DFT results

Si2CGe (space group Pmn21), (100) surface, 3.4 Å film by WC -> electron affinity 4.05 eV
ZrSi2, (110) slab, around 7 Å in thickness by PBEsol -> work function 3.15 eV